DFT results

Compound & Case & Functional & Remark & Mo Bader charge (ground state) [e] & Bader charge of Mo with the core hole (hole charge included) [e] & Highest minus lowest initial-state Mo 3d5/2 core-level shift (CLS) among like atoms [eV] \\
\hline
Mo(110) (clean surface) & surface Mo atom (bonded to 10 Mo, and to Ti and Br of the adsorbate; level with the adsorbate-free surface's top heavy atom; one of 4 alike) beside reacted TiBr4 (split into Br2Ti (on Mo) and 2 × Br (on Mo)), adsorbate coverage of 0.89 per nm² & r²SCAN on r²SCAN+rVV10 geometries & other products may be lower & -0.02 & -0.47 & 0.29 \\